{"formula": "the 180° domain wall on (100) in polar orthorhombic (Pca21) Hf0.5Zr0.5O2", "case": "with the tetragonal pattern kept and the polar layers in register, cations ordered in planes that alternate along b", "xc": "HSE06 on r2SCAN+rVV10 geometries", "remark": "not checked against measurements", "E_DW [mJ/m²]": 193.9, "barrier to translate the whole wall by one step with each O remaining in its original cation tetrahedron [mJ/m²]": 98.0}
{"formula": "(010)-oriented 180° domain boundary in polar orthorhombic ZrO2, space group Pca2_1", "case": "with the tetragonal pattern reversed and the polar layers shifted by half a cell, at -1% biaxial strain across the polar axis", "xc": "r²SCAN", "remark": "not checked against measurements", "E_DW [mJ/m²]": 230.1, "barrier to translate the whole wall by one step with each O remaining in its original cation tetrahedron [mJ/m²]": 366.8, "polarisation change across the wall, with oxygen remaining in its cation tetrahedron [μC/cm2]": 110.6}
{"formula": "the 180° domain wall on (010) in polar orthorhombic (Pca21) HfO2", "case": "with the tetragonal pattern kept and the polar layers shifted by half a cell, strained across the polar axis by -1.5% along a and 0% along b", "xc": "r2SCAN+rVV10", "remark": "not checked against measurements", "E_DW [mJ/m²]": 404, "barrier to translate the whole wall by one step with each O remaining in its original cation tetrahedron [mJ/m²]": 129.7, "intrinsic coercive field for rigid wall motion at 0 K, with O atoms staying within their cation tetrahedra [MV/cm]": 6.2, "polarisation change across the wall, with oxygen remaining in its cation tetrahedron [μC/cm2]": 112.6, "excess length normal to the domain wall [pm]": 7}